wurtzite GaN, As_{N} center / r²SCAN / As–Ga nearest-neighbour bond length for charge +2 2.27 Å / As displacement from the ideal lattice site, charge state +2 0.10 Å / As–Ga nearest-neighbour bond length for charge +1 2.26 Å / As displacement from the ideal lattice site, charge state +1 0.08 Å / As–Ga nearest-neighbour bond length for charge 0 2.23 Å / As displacement from the ideal lattice site, charge state 0 0.04 Å